Task: estimate the GGA-PBEsol result for CdScCsCl6 [P312, no. 149].
Answer: elastic constant C33 16.96 GPa, elastic constant C44 6.07 GPa, Poisson's ratio (Hill average) 0.338, longitudinal speed of sound in a polycrystal 2.912 km/s, transverse speed of sound in a polycrystal 1.442 km/s and elastic Debye temperature 150.9 K

Q: What does GGA-PBEsol give for Fe4Ir4Mn4Al3Ga [P-43m]?
A: The magnetic moment is 1.46 μB per atom.

Q: What does TASK give for ordered Sn1.5Si1.5N4 [P-6, no. 174]?
A: The calculated widest gap near the Fermi level is 2.628 eV and the calculated gap between filled and empty levels is 2.628 eV.

Task: estimate the r²SCAN result for a Cd-on-Cu substitution in InCuSi2O6 [R3, no. 146] (substituted fraction x = 1/4).
Answer: substitution energy 0.62 eV

Task: estimate the r²SCAN result for ordered Ta0.25Nb0.75NO [C2, no. 5].
Answer: volume 13.2 Å³ per atom

Q: What does vdW-DF-cx give for Bi2Sn4P [R-3m, no. 166]?
A: The calculated band gap is 0.00 eV.

Q: What does vdW-DF-cx give for an In-on-Au substitution (5-fold site) in Al4Au2YSi [P4/nmm, no. 129] (substituted fraction x = 1/8) (remark: doubtful: it includes the strain energy of another functional's geometry)?
A: The substitution energy is 2.53 eV.

Task: estimate the HSE result for the InPtZr (110) surface [F-43m, no. 216] (11.2 Å thick film).
Answer: calculated band gap 0.00 eV

Q: What does SevenNet-l3i5 (machine-learned potential) give for Ag5In2Sn2 [P-1] (remark: doubtful: it relaxed to a cell whose proportions differ from the given one's by over 8%)?
A: The formation energy is 0.01 eV per atom.

Task: estimate the r²SCAN result for a Co-on-Sn substitution in stannite-type SnCdCu2S4 (substituted fraction x = 1/4).
Answer: lattice constant a 5.531 Å, lattice constant c 10.82 Å, mean distance from the doped site to its 4 nearest neighbours 2.240 Å and change in volume per atom -2.405 %

Task: estimate the GGA-PBEsol result for the (010) surface of AgCuO2 [P21/c] (6.5 Å film).
Answer: surface energy 1.24 J/m²

Q: What does DFT-LDA give for SnPO3F [P21/c] (remark: doubtful: it includes the strain energy of another functional's geometry)?
A: The formation energy is -2.36 eV per atom.